At the r2SCAN+rVV10 level, Cs1 I4 K2 Tl1 (P2/m, no. 10) shows a cell volume per atom of 46.3 Å3/atom.

At the HSE06 level, KAg2PSe4 (I-42m) shows a cell volume per atom of 26.7 Å3/atom.

According to BEEF-vdW, Br1 Cl2 Cs2 I3 Pb2 (Amm2, no. 38) has a cell volume per atom of 45.5 Å3/atom.

According to r2SCAN+SOC, B1 Os1 (Immm, no. 71) has a cell volume per atom of 10.5 Å3/atom.

At the HSE06 level, Ir1 Nb1 P1 (P-62m, no. 189) shows a cell volume per atom of 14.3 Å3/atom.

According to WC, TaNbAsP (Pmm2) has a cell volume per atom of 16.4 Å3/atom.

According to r2SCAN, Li2CdSnBr6 (R3) (-0.75% biaxial strain in the (10-10) plane) has a cell volume per atom of 27.5 Å3/atom.

According to r2SCAN, Co1 Mo6 Ru1 (Pm-3, no. 200) has a cell volume per atom of 14.9 Å3/atom.

According to LC-ωPBE, Hf1 O4 Sn1 (I41/a, no. 88) has a cell volume per atom of 11.0 Å3/atom.

According to MACE-MPA-0+D3(BJ) (machine-learned potential), Ga2Al3As3Sb2 (Imm2) (+1.5% biaxial strain in the (001) plane) has a cell volume per atom of 25.3 Å3/atom.

At the optB88-vdW level, C2 N1 Zr6 (P-31m, no. 162) shows a cell volume per atom of 16.9 Å3/atom.

At the PET-MAD-S 1.6 (machine-learned potential) level, Al1 In6 Zr1 (P4/mmm, no. 123) shows a cell volume per atom of 22.5 Å3/atom.

At the optB88-vdW level, Al1 Ca4 Sn6 Zn1 (P1, no. 1) shows a cell volume per atom of 27.1 Å3/atom.

At the r2SCAN level, Nb1 Ta1 W2 (Imm2, no. 44) shows a cell volume per atom of 16.8 Å3/atom.

At the r2SCAN+D3(BJ) level, S6 Sn2 Zr1 (R-3, no. 148) shows a cell volume per atom of 23.2 Å3/atom.

At the HSE06 level, Au2 Ca1 In1 (I4/mmm, no. 139) shows a cell volume per atom of 21.5 Å3/atom.